{"compound": "AgGeSbSe3", "space_group": "Cc, #9", "method": "HSEsol", "calculated minimum direct band gap [eV]": 1.26, "density ρ [g/cc]": 6.19, "decomposition energy (negative if stable) [meV per atom]": 24}